DFT results

We ran PBE0-D3(BJ)//ωB97X-D3(BJ) on the gas-phase dissociative electron attachment e⁻ + ZnH(OH) → Zn(OH) + H⁻ (remark: not checked against measurements) and found that its thermodynamic threshold (T = 0 K) is 2.74 eV.
We ran BEEF-vdW + harmonic transition-state theory on rescaled rev-vdW-DF2 geometries and vibrations on H migration at Rh(111) (toward the bulk) (θ_H = 1.8 atoms/nm², lowest surface minimum → lowest subsurface minimum ≤ 2.15 Å deep, tunneling excluded) and found that its log₁₀(k/s⁻¹) at 200 °C is 5.1, its log₁₀(k/s⁻¹) at 300 °C is 6.5 and its log₁₀(k/s⁻¹) at 400 °C is 7.5.